When the etch step (*O)3Si(OH) + HF(g) + HF(g) → (*O)2SiF(OH) + *OH + HF(g) (HF breaking the Si-O back bond, with a second HF as the proton's relay) on amorphous SiO2 with 1.4 free OH per nm² (at the Si that starts bonded to O at 1.62, O at 1.63, O at 1.65 and O at 1.66 Å, whose 1.66 Å bond breaks, 1.45 nm² cell) is calculated with r2SCAN+rVV10 (remark: this method missed its lab check on barriers; a higher saddle may lie on the way; a lower adsorbed state, with the proton already passed, may exist; one patch of a glass that a learned potential made; one site of one small amorphous model; the surface is metastable, as it has a lower form), the energy barrier from the adsorbed reactants to the transition state is 0.96 eV.
When the reaction C11H19O2* + H* → Hthd at a full inhibitor layer of 2,2,6,6-tetramethyl-3,5-heptanedione (enol) (bound by Hthd + OH* → C11H19O2* + H2O; 1.7 per nm²) on amorphous HfO2 with 6.7 OH/nm² (1.19 nm² surface unit cell) is calculated with rev-vdW-DF2//r2SCAN+rVV10 (remark: r2SCAN+rVV10 missed its lab check on layers' densities and losses; one patch of a glass that a learned potential made), the energy barrier is 1.21 eV, the ΔE_rxn to the adsorbed products is 0.98 eV, the energy change of reaction, with the gaseous product released from the surface is 1.81 eV and the desorption energy of the gaseous by-product is 0.83 eV.